{"compound": "In6As2PSb3", "space_group": "C2/m, No. 12", "method": "r²SCAN", "longitudinal speed of sound in a polycrystal [km/s]": 3.768, "transverse speed of sound in a polycrystal [km/s]": 1.918, "elastic Debye temperature [K]": 218.4}
{"compound": "InGaAlAs3", "space_group": "Cm", "method": "r²SCAN", "longitudinal speed of sound in a polycrystal [km/s]": 4.968, "transverse speed of sound in a polycrystal [km/s]": 2.840, "elastic Debye temperature [K]": 323.2}
{"compound": "MnPd7", "space_group": "Fm-3m", "method": "MACE-MPA-0 (machine-learned potential)", "remark": "not the ground state", "longitudinal speed of sound in a polycrystal [km/s]": 4.455, "transverse speed of sound in a polycrystal [km/s]": 2.209, "elastic Debye temperature [K]": 296.3}
{"compound": "KRb3H4", "space_group": "Pm-3m, No. 221", "method": "PET-OMAD-S (machine-learned potential)", "longitudinal speed of sound in a polycrystal [km/s]": 2.995, "transverse speed of sound in a polycrystal [km/s]": 1.880, "elastic Debye temperature [K]": 209.7}
{"compound": "LiCaZrAu", "space_group": "F-43m", "method": "PET-MAD-S 1.6 (machine-learned potential)", "longitudinal speed of sound in a polycrystal [km/s]": 3.862, "transverse speed of sound in a polycrystal [km/s]": 1.974, "elastic Debye temperature [K]": 239.1}
{"compound": "Ni4Sr3BaSi4", "space_group": "I4mm, No. 107", "method": "GGA-PBEsol", "longitudinal speed of sound in a polycrystal [km/s]": 3.521, "transverse speed of sound in a polycrystal [km/s]": 2.122, "elastic Debye temperature [K]": 244.8}
{"compound": "InAlGa4N2As4", "space_group": "P1, No. 1", "method": "GGA-PBEsol", "longitudinal speed of sound in a polycrystal [km/s]": 5.151, "transverse speed of sound in a polycrystal [km/s]": 2.883, "elastic Debye temperature [K]": 358.5}
{"compound": "AlAg3La2", "space_group": "Cm, No. 8", "method": "GGA-PBEsol", "longitudinal speed of sound in a polycrystal [km/s]": 3.554, "transverse speed of sound in a polycrystal [km/s]": 1.624, "elastic Debye temperature [K]": 191.2}